Within DFT-PBEsol, the (110) surface of TiNiAl2 (space group P4/mmm) (6.0 Å film) is found to have a near-Fermi-level density of states (DOS, window half-width ≈ 0.2 eV) of 0.965 states/eV per atom.
A C-for-N substitution (CN) (site 4 of 6) in AlB₂N₃ (space group No. 6) (1 in 36) was studied in PET-OMat-S (machine-learned potential), where its energy of substitution equals 3.16 eV.
Within hybrid DFT (HSE06), the (010) surface of Mg2Cd3Se2Te3 (space group Imm2) (4.5 Å film) is found to have an ionization energy of 6.11 eV.
Na2PtS2 (space group Immm) was studied in HISS+SOC, where its calculated band gap equals 2.42 eV.